Calculated properties

the gas-phase dissociation Cr(CO)4(NCMe) → Cr(CO)3(NCMe) + CO (NCMe: acetonitrile) was studied in B2GP-PLYP-D3(BJ)//ωB97X-D3(BJ) (remark: not checked against measurements), where its BDE at 0 K equals 1.68 eV.
the gas-phase dissociation MnCp(CO)(N2) → MnCp(CO) + N2 was studied in PBE0-D3(BJ)//ωB97X-D3(BJ) (remark: not checked against measurements; a ground state's spin is unsure), where its BDE at 0 K equals 0.23 eV.